First-principles data

| compound | space group | system | theory | remark | result |
|---|---|---|---|---|---|
| adsorbed HCOOH on Mo(110) with preadsorbed (CH3)3CN at 1.7 per nm² | - | supercell area of 1.75 nm² | r²SCAN+rVV10//rev-vdW-DF2 | the same calculation in rev-vdW-DF2 missed its lab check on clean surfaces | adsorption energy E_ads (negative = bound) -1.98 eV |
| antipolar orthorhombic (Pbca) Hf0.25Zr0.75O2 doped with 12.5 cat.% Al, charge-compensated by oxygen vacancies on 3.12% of the O sites | - | fully relaxed, single Zr21Hf7Al4O62 SQS | DFT-PBEsol | not checked against measurements; a more distorted form of the stress-free polar phase is lower | energy above the polar orthorhombic phase (Pca2_1) 4.9 meV per formula unit |
| monoclinic ZrO2 | - | F on the O site adjacent to C on the O site, charge 0, spin 1/2, on the O site with 4 Zr at a mean 2.21 Å and the O site with 3 Zr at a mean 2.09 Å, about C1 symmetry, nucleus: F with 3 Zr at 2.12 to 2.35 Å, part of the defect, 2.64 Å from the atom with the most spin | DFT-HSE06 | this charge is never the stable one | ∫(ρ↑ − ρ↓) dV over the atom's Voronoi cell 0.001 electrons; atomic p spin population ρp (PAW sphere) 0.001 electrons |
| low-cristobalite SiO2(101) (single-silanol coverage: 4.9 nm⁻²) | - | loss peak (mostly the O-H stretch of weakly hydrogen-bonded OH bonded to Si; the higher in wavenumber of 2 such) in the infrared difference spectrum (after less before, reacting groups only, field normal to the surface, 20 cm-1 line width) of the step O-H* + SiH3(NiPr2) → O-SiH3* + HNiPr2, 1.6 nm² surface cell | r²SCAN+rVV10 | not checked against measurements; the product may have lower forms | IR intensity loss per cell (equivalent single line of the same peak height) 6.8 km/mol |
| bixbyite In2O3 | - | Si on the In site adjacent to F on the O site, charge +2, C1 symmetry, local vibrational mode: the 3rd highest of 5 | DFT-r2SCAN | its lab check passed, but had no case like this | wave number within the harmonic approximation 745 cm⁻¹; harmonic frequency with the defect's ²⁸Si replaced by ³⁰Si 737 cm⁻¹ |
| Ag at the Σ3 (112)[1-10] symmetric tilt grain boundary (coherent twin) in bcc W | - | substituting for W, 1.36 solute atoms per nm² | LAK + Landauer transport | the same calculation in r2SCAN missed its lab check on pure metals' clean boundaries; the functionals differ widely on the added resistance; may not be converged | solute-induced increase in specific grain boundary resistance 0.27 fΩ m²; area-specific resistance 1.37 fΩ m²; mean probability of electron backscattering at the interface 50.1 %; conductance per area from the Landauer formula 0.3648 ×10¹⁵ S/m² |
| beta-Ga2O3 (010) (clean surface) | - | C atom (bonded to 3 H and Si; one of 3 alike) of intact adsorbed SiMe3(NMe2), at a coverage of 0.73/nm² | r²SCAN ΔSCF on r²SCAN+rVV10 geometries | not checked against measurements; the surface is metastable, as it has a lower form | binding-energy offset of the C 1s XPS peak from that of C bonded to 3 H and one Si in gas-phase N-(trimethylsilyl)dimethylamine 0.43 eV; initial-state contribution to the C 1s core-level shift relative to C bonded to 3 H and Si in gas-phase SiMe3(NMe2) 1.59 eV; C 1s final-state shift relative to C bonded to 3 H and Si in gas-phase DMATMS -1.16 eV |
| amorphous indium-zinc oxide (1:5 In:Zn) | - | O atom (bonded to 1 In and 3 Zn; 2.58 Å from the defect) at an O vacancy holding one H (charge -1; as H on metal; the missing O was bonded to 2 In and 1 Zn; nearest metals In at 1.7 Å, Zn at 1.8 Å, In at 2.6 Å, Zn at 2.8 Å and In at 3.0 Å) | DFT-r2SCAN | such values missed their lab check; a learned potential made the glass; it may ionize in a larger cell; metals trap two of the electrons, and in HSE06 such forms are almost never as stable as charge +1; the sign means little, as η is near 1 | NQCC C_Q for ¹⁷O -3.19 MHz; ηQ 0.92 |
| Si vacancy near the Al2O3/Si(001) interface | - | 1.8 Å into the Si from interface 2, the lower (001) face of Si against Al2O3, at a site bonded to 4 Si | HISS | one site in one model; the defect moves or rebonds away from this site; includes a wider rearrangement of the stack; not converged with the cell's size; the same calculation in HSE06 missed its lab check | defect effective U parameter centered on charge state +1 -1.19 eV |
| bixbyite Y2O3 | - | H in an interstitial position adjacent to H in an interstitial position, charge -1, spin 1/2, about C3 symmetry, nucleus: Y with 6 O at 2.27 to 2.31 Å, 4.36 Å from the atom with the most spin, mean of 3 alike | DFT-HSE06 | this charge is never the stable one | ∫(ρ↑ − ρ↓) dV over the atom's Voronoi cell 0.002 electrons; atomic p spin population ρp (PAW sphere) 0.002 electrons; integrated d spin density inside the atomic PAW sphere 0.001 electrons; f-orbital spin population in the atom's PAW sphere 0.001 electrons |
| wurtzite ZnO | P63mc | Ga on Zn's site next to a vacancy of O, net spin 0 μB at charge +3 and 1 μB at charge +2, in a metastable form at charge +3 | HISS | one charge is never the lowest (negative U); the pair isn't bound at some charges; this method missed its lab check | (+2/+3) level relative to the valence band maximum 1.74 eV; (+2/+3) level's depth below the conduction band minimum 1.72 eV |
| β-Si3N4(0001) with 6.0 NH2 and 6.0 NH per nm² | - | band of the twist of CH2 bonded to two C (mixed with the twist of CH2 bonded to C and Si; one mode per cell) at the reacting site after the step N-H* + Si(nPr)(OMe)3 → N-Si(nPr)(OMe)2* + MeOH, 1.5 nm² cell | DFT-PBEsol | not checked against measurements; the product may have lower forms | IR intensity per cell with the field normal to the surface 0.3 km/mol |